compound, symmetry, method, remark, formation enthalpy [eV atom⁻¹], measured
CCoV2, R3m, MS2, doubtful: it includes the strain energy of another functional's geometry, -0.24, -
BaLa3Pd, Pm-3m, PBEsol, -, -0.09, -
Nb3Pt2Ti3, Pmm2, r2SCAN+D3(BJ)-ATM, -, -0.62, -
tetragonal zirconia, -, HSE06, doubtful: it includes the strain energy of another functional's geometry, -3.62, ZrO2 (phase not stated): formation enthalpy -1100.6 kJ/mol (298 K)